First-principles data

- α-cristobalite SiO2(101) with 4.9 single silanols per nm², band of the O-H stretch of hydrogen-bonded OH bonded to Si (the lower in wavenumber of 2 such; one mode per cell) at the reacting site after the step O-Ru(C5H5)(CO)2* + H2O → O-Ru(OH)(CO)2* + CpH (earlier: RuCpEt(CO)2 binds at O-H and loses Et as C2H6), 1.6 nm² cell: r2SCAN+rVV10 (remark: not checked against measurements; the product may have lower forms) infrared intensity I⊥ (per cell, field perpendicular to the surface plane) 540 km/mol